Calculated properties

## the reaction CH3C(CH2)CH3* → CH3C(CH)CH3* + H* on Cu(111)
harmonic transition-state theory on RPBE//rev-vdW-DF2 results
remark: the reactant is unbound in this method, so this means little
log10 k_f(200 °C) in s⁻¹: -3.6
log10 k_f(300 °C) in s⁻¹: -0.7
log10 k_f(400 °C) in s⁻¹: 1.3

## reaction Al(iPr-amd)I2* → Al(iPr-amd)I* + I* on Al-terminated θ-CuAl2(001), iPr-amd: N,N'-diisopropylacetamidinate
harmonic transition-state theory on optB88-vdW//rev-vdW-DF2 results
remark: the same calculation in rev-vdW-DF2 missed its lab check on barriers
log10 k_f(200 °C) in s⁻¹: 11.7
log10 k_f(300 °C) in s⁻¹: 11.8
log10 k_f(400 °C) in s⁻¹: 11.9
lg(k_rev/s⁻¹) at 300 °C, site-normalised, unit coverages: 7.5
common logarithm of the reaction probability per molecule striking the surface from the gas at 300 °C: 0.0

## reaction Ru(C2H5)Cp(CO)* → Ru(C2H5)(Cp)* + CO* on Ru(10-15)
harmonic transition-state theory on RPBE//rev-vdW-DF2 results
remark: the barrier may be far too high, as the path may not begin at the reactant's lowest pose
log10 k_f(200 °C) in s⁻¹: 8.3
log10 k_f(300 °C) in s⁻¹: 9.2
log10 k_f(400 °C) in s⁻¹: 9.8
lg(k_rev/s⁻¹) at 300 °C, site-normalised, unit coverages: 10.2

## the reaction SiH2CH3* → CH3* + SiH2* on Si-terminated HfSi(210) (axes b < c < a)
harmonic transition-state theory on rev-vdW-DF2 results
remark: this method missed its lab check on barriers; the barrier may be far too high, as the path may not begin at the reactant's lowest pose
log10 k_f(200 °C) in s⁻¹: 0.4
log10 k_f(300 °C) in s⁻¹: 2.6
log10 k_f(400 °C) in s⁻¹: 4.1
lg(k_rev/s⁻¹) at 300 °C, site-normalised, unit coverages: 8.3

## the reaction MoCl5* → MoCl4* + Cl* on Mo(110) precovered with 6.2 O per nm², 1.12 nm² cell
harmonic transition-state theory on rev-vdW-DF2 results
remark: this method missed its lab check on clean surfaces' barriers; the layer rearranges into a higher form than its reference, and a lower one may exist; it may split as it lands; the saddle has no imaginary mode on a rigid slab; may be too fast, as any rise to the separated fragments isn't counted
log10 k_f(200 °C) in s⁻¹: 11.9
log10 k_f(300 °C) in s⁻¹: 12.0
log10 k_f(400 °C) in s⁻¹: 12.1

## the reaction SiCl2N(C(CH3)(NCH(CH3)2))(CH(CH3)2)* → iPr-amd* + SiCl2* on Ni/Si-terminated NiSi(111), iPr-amd: N,N'-diisopropylacetamidinate
harmonic transition-state theory on rev-vdW-DF2 results
remark: this method missed its lab check on barriers
log10 k_f(200 °C) in s⁻¹: 2.6
log10 k_f(300 °C) in s⁻¹: 4.3
log10 k_f(400 °C) in s⁻¹: 5.5
lg(k_rev/s⁻¹) at 300 °C, site-normalised, unit coverages: -1.5

## CH₃C(a) → CH₂C(a) + H(a) on the Rh(211) facet
harmonic transition-state theory on rev-vdW-DF2 results
remark: this method missed its lab check on barriers
log10 k_f(200 °C) in s⁻¹: 6.4
log10 k_f(300 °C) in s⁻¹: 7.5
log10 k_f(400 °C) in s⁻¹: 8.2
lg(k_rev/s⁻¹) at 300 °C, site-normalised, unit coverages: 5.9

## I atom transfer from adsorbed SiBrI₂ to the Si-terminated Mo₃Si(110) surface, leaving SiBrI*
harmonic transition-state theory on rev-vdW-DF2 results
remark: this method missed its lab check on barriers
log10 k_f(200 °C) in s⁻¹: 10.8
log10 k_f(300 °C) in s⁻¹: 11.1
log10 k_f(400 °C) in s⁻¹: 11.4
lg(k_rev/s⁻¹) at 300 °C, site-normalised, unit coverages: 11.5

## bond scission in Ta(HBr)(NH)* to give Ta(NH)* and HBr* on the N-terminated ε-TaN(101̄1) slab
harmonic transition-state theory on RPBE//rev-vdW-DF2 results
log10 k_f(200 °C) in s⁻¹: 9.4
log10 k_f(300 °C) in s⁻¹: 10.0
log10 k_f(400 °C) in s⁻¹: 10.4
lg(k_rev/s⁻¹) at 300 °C, site-normalised, unit coverages: 10.2

## reaction Ir(CH3C(O)CHC(CH2)O)(acac)2* → Ir(acac)2* + CH3C(O)CHC(CH2)O* on Si-terminated IrSi(011) (axes b < a < c), acac: acetylacetonate
harmonic transition-state theory on optB88-vdW//rev-vdW-DF2 results
remark: the same calculation in rev-vdW-DF2 missed its lab check on barriers; the barrier may be too low, as DFT didn't follow the whole path; DFT didn't follow the whole path
log10 k_f(200 °C) in s⁻¹: -0.7
log10 k_f(300 °C) in s⁻¹: 1.6
log10 k_f(400 °C) in s⁻¹: 3.2
lg(k_rev/s⁻¹) at 300 °C, site-normalised, unit coverages: -18.1

## reaction Ti(N(CH3)2)2(C2H4)Cl* → Ti(N(CH3)2)2Cl* + C2H4* on Al-terminated γ-TiAl(110)
harmonic transition-state theory on r2SCAN+rVV10//rev-vdW-DF2 results
remark: the same calculation in rev-vdW-DF2 missed its lab check on barriers; the energy of spin polarization is rev-vdW-DF2's; the program warned about an electronic state; the slab's lower magnetic state isn't used
log10 k_f(200 °C) in s⁻¹: 6.3
log10 k_f(300 °C) in s⁻¹: 7.6
log10 k_f(400 °C) in s⁻¹: 8.6
lg(k_rev/s⁻¹) at 300 °C, site-normalised, unit coverages: 6.3

## the reaction SiH4* + I* → SiH3* + HI* on Si-terminated NbSi2(10-12)
harmonic transition-state theory on rev-vdW-DF2 results
remark: this method missed its lab check on barriers; a lower path, on which other bonds change too, may exist
log10 of the forward rate coefficient in s⁻¹ per surface site at 200 °C, for unit coverages of the reactants: -2.8
log10 of the forward rate coefficient in s⁻¹ per surface site at 300 °C, for unit coverages of the reactants: 0.1
log10 of the forward rate coefficient in s⁻¹ per surface site at 400 °C, for unit coverages of the reactants: 2.2
lg(k_rev/s⁻¹) at 300 °C, site-normalised, unit coverages: 10.1

## reaction Ir(cyclo[CCH2CH2CHCHCH2CH2CH])(Cp)* → Ir(Cp)* + cyclo[CCH2CH2CHCHCH2CH2CH]* on Ir(111)
harmonic transition-state theory on rev-vdW-DF2 results
remark: this method missed its lab check on barriers; no saddle was found on the path
log10 k_f(200 °C) in s⁻¹: 0.0
log10 k_f(300 °C) in s⁻¹: 2.6
log10 k_f(400 °C) in s⁻¹: 4.4
lg(k_rev/s⁻¹) at 300 °C, site-normalised, unit coverages: 1.9

## reaction H2* → 2 H* on Si-terminated C49-TiSi2(021) (axes a < c < b)
harmonic transition-state theory on optB88-vdW//rev-vdW-DF2 results
remark: the same calculation in rev-vdW-DF2 missed its lab check on barriers; DFT didn't follow the whole path
log10 k_f(200 °C) in s⁻¹: 8.0
log10 k_f(300 °C) in s⁻¹: 8.4
log10 k_f(400 °C) in s⁻¹: 8.6
lg(k_rev/s⁻¹) at 300 °C, site-normalised, unit coverages: 5.9
common logarithm of the reaction probability per molecule striking the surface from the gas at 300 °C: -2.6

## transfer of one hydrogen atom from adsorbed CH₃C(CH₂)(CH₃)NH₂ to the Mo/N-terminated β-Mo₂N(001) surface to leave adsorbed CH₃C(CH₂)₂NH₂
harmonic transition-state theory on rev-vdW-DF2 results
remark: this method missed its lab check on barriers
log10 k_f(200 °C) in s⁻¹: 7.8
log10 k_f(300 °C) in s⁻¹: 8.6
log10 k_f(400 °C) in s⁻¹: 9.2
lg(k_rev/s⁻¹) at 300 °C, site-normalised, unit coverages: 4.2

## reaction Co(acac)* → Co* + acac* on Co/Si-terminated CoSi(100), acac: acetylacetonate
harmonic transition-state theory on RPBE//rev-vdW-DF2 results
remark: the saddle has no imaginary mode on a rigid slab; the barrier may be too low, as DFT didn't follow the whole path; a much lower path may exist
log10 k_f(200 °C) in s⁻¹: 3.8
log10 k_f(300 °C) in s⁻¹: 5.7
log10 k_f(400 °C) in s⁻¹: 7.1
lg(k_rev/s⁻¹) at 300 °C, site-normalised, unit coverages: 9.6

## the reaction C2H4* → CH2CH* + H* on Al-terminated Al3Ti(110)
harmonic transition-state theory on RPBE//rev-vdW-DF2 results
remark: the reactant is unbound in this method, so this means little
log10 k_f(200 °C) in s⁻¹: 5.5
log10 k_f(300 °C) in s⁻¹: 6.8
log10 k_f(400 °C) in s⁻¹: 7.8

## Cl atom transfer from adsorbed Al(CH₃)ClF to the Al-terminated RuAl(100) surface, leaving Al(CH₃)F*
harmonic transition-state theory on rev-vdW-DF2 results
remark: this method missed its lab check on barriers
log10 k_f(200 °C) in s⁻¹: 6.9
log10 k_f(300 °C) in s⁻¹: 8.0
log10 k_f(400 °C) in s⁻¹: 8.7
lg(k_rev/s⁻¹) at 300 °C, site-normalised, unit coverages: 11.8
common logarithm of the reaction probability per molecule striking the surface from the gas at 300 °C: 0.0

## CCCC* → 2 C2* on Al/Co-terminated CoAl(110)
harmonic transition-state theory on optB88-vdW//rev-vdW-DF2 results
remark: the same calculation in rev-vdW-DF2 missed its lab check on barriers
log10 k_f(200 °C) in s⁻¹: -2.2
log10 k_f(300 °C) in s⁻¹: 0.4
log10 k_f(400 °C) in s⁻¹: 2.3

## the reaction SiH3Br* → SiH3* + Br* on Si-terminated Mo5Si3(110)
harmonic transition-state theory on r2SCAN+rVV10//rev-vdW-DF2 results
remark: the same calculation in rev-vdW-DF2 missed its lab check on barriers; the barrier may be too low, as DFT didn't follow the whole path; it probably has a faster way to split
log10 k_f(200 °C) in s⁻¹: 5.5
log10 k_f(300 °C) in s⁻¹: 6.8
log10 k_f(400 °C) in s⁻¹: 7.6
lg(k_rev/s⁻¹) at 300 °C, site-normalised, unit coverages: -1.8
common logarithm of the reaction probability per molecule striking the surface from the gas at 300 °C: 0.0

## H atom transfer from adsorbed CH₂CHCH₂ to the Si-terminated NiSi₂(111) surface, leaving CH₂CHCH*
harmonic transition-state theory on r2SCAN+rVV10//rev-vdW-DF2 results
remark: the same calculation in rev-vdW-DF2 missed its lab check on barriers
log10 k_f(200 °C) in s⁻¹: -0.9
log10 k_f(300 °C) in s⁻¹: 1.8
log10 k_f(400 °C) in s⁻¹: 3.6
lg(k_rev/s⁻¹) at 300 °C, site-normalised, unit coverages: 0.7

## reaction Rh(CH3CH(CH2)CH3)(CO)2* → Rh(CH3C(CH2)CH3)(CO)2* + H* on Al/Rh-terminated RhAl(110)
harmonic transition-state theory on optB88-vdW//rev-vdW-DF2 results
remark: the same calculation in rev-vdW-DF2 missed its lab check on barriers; the barrier may be too low, as DFT didn't follow the whole path
log10 k_f(200 °C) in s⁻¹: 10.1
log10 k_f(300 °C) in s⁻¹: 10.6
log10 k_f(400 °C) in s⁻¹: 11.0
lg(k_rev/s⁻¹) at 300 °C, site-normalised, unit coverages: 2.7

## loss of one H atom from adsorbed Ti(NH₃)I₃ to the N/Ti-terminated TiN(100) surface, leaving Ti(NH₂)I₃* and H*
harmonic transition-state theory on rev-vdW-DF2 results
remark: this method missed its lab check on barriers
log10 k_f(200 °C) in s⁻¹: 8.7
log10 k_f(300 °C) in s⁻¹: 9.3
log10 k_f(400 °C) in s⁻¹: 9.8
lg(k_rev/s⁻¹) at 300 °C, site-normalised, unit coverages: 4.0

## reaction Sc(CH3NC(CH3)NCH2)* → Sc* + CH3NC(CH3)NCH2* on Sc/Si-terminated ScSi(010) (axes c < a < b)
harmonic transition-state theory on rev-vdW-DF2 results
remark: this method missed its lab check on barriers; the program warned about an electronic state
log10 k_f(200 °C) in s⁻¹: -4.8
log10 k_f(300 °C) in s⁻¹: -1.7
log10 k_f(400 °C) in s⁻¹: 0.4
lg(k_rev/s⁻¹) at 300 °C, site-normalised, unit coverages: 9.5

## the reaction CoCl* + H* → Co* + HCl* on Si-terminated CoSi2(111) precovered with 8.1 Cl per nm², 1.12 nm² cell
harmonic transition-state theory on rev-vdW-DF2 results
remark: this method missed its lab check on clean surfaces' barriers; the layer rearranges into a higher form than its reference, and a lower one may exist; the surface itself rearranges; only an estimate, as no saddle converged; may be too fast, as any rise to the separated fragments isn't counted
log10 of the forward rate coefficient in s⁻¹ per surface site at 200 °C, for unit coverages of the reactants: 0.7
log10 of the forward rate coefficient in s⁻¹ per surface site at 300 °C, for unit coverages of the reactants: 2.9
log10 of the forward rate coefficient in s⁻¹ per surface site at 400 °C, for unit coverages of the reactants: 4.4

## reaction (Cp)* → CHCHCHCHCH* on Si-terminated MnP-type RhSi(011) (axes b < a < c)
harmonic transition-state theory on optB88-vdW//rev-vdW-DF2 results
remark: the same calculation in rev-vdW-DF2 missed its lab check on barriers
log10 k_f(200 °C) in s⁻¹: -5.7
log10 k_f(300 °C) in s⁻¹: -2.5
log10 k_f(400 °C) in s⁻¹: -0.2
log10 of the reverse rate constant in s⁻¹ at 300 °C: 3.0

## reaction Al(CH3CH(CH2)CH3)3Cl* + Ni(tmeda)Cl* → Ni(CH3CH(CH2)CH3)(tmeda)Cl* + Al(CH3CH(CH2)CH3)2Cl* on Al/Ni-terminated NiAl(110), tmeda: tetramethylethylenediamine
harmonic transition-state theory on RPBE//rev-vdW-DF2 results
remark: only an estimate, as no saddle converged; further bonds break past the saddle
log10 of the forward rate coefficient in s⁻¹ per surface site at 200 °C, for unit coverages of the reactants: -12.0
log10 of the forward rate coefficient in s⁻¹ per surface site at 300 °C, for unit coverages of the reactants: -7.5
log10 of the forward rate coefficient in s⁻¹ per surface site at 400 °C, for unit coverages of the reactants: -4.3
lg(k_rev/s⁻¹) at 300 °C, site-normalised, unit coverages: -8.5

## the reaction Si2H6* + Cl* → SiH3SiH2* + HCl* on Si-terminated PtSi(011) (axes b < a < c)
harmonic transition-state theory on RPBE//rev-vdW-DF2 results
remark: only an estimate, as no saddle converged
log10 of the forward rate coefficient in s⁻¹ per surface site at 200 °C, for unit coverages of the reactants: 3.1
log10 of the forward rate coefficient in s⁻¹ per surface site at 300 °C, for unit coverages of the reactants: 4.6
log10 of the forward rate coefficient in s⁻¹ per surface site at 400 °C, for unit coverages of the reactants: 5.7
lg(k_rev/s⁻¹) at 300 °C, site-normalised, unit coverages: 9.4

## the reaction TaH2Cp2* → TaHCp2* + H* on Si-terminated TaSi2(10-12)
harmonic transition-state theory on optB88-vdW//rev-vdW-DF2 results
remark: the same calculation in rev-vdW-DF2 missed its lab check on barriers; the barrier may be too low, as DFT didn't follow the whole path; the barrier may be far too high, as the path may not begin at the reactant's lowest pose
log10 k_f(200 °C) in s⁻¹: 4.8
log10 k_f(300 °C) in s⁻¹: 6.3
log10 k_f(400 °C) in s⁻¹: 7.4
lg(k_rev/s⁻¹) at 300 °C, site-normalised, unit coverages: 6.7